Formula & Symmetry & Functional & N(E) within ~0.4 eV of E$_{F}$ [states/eV per atom] \\
\hline
Ba8Au2AgP & P2/m & optB88-vdW & 0.882 \\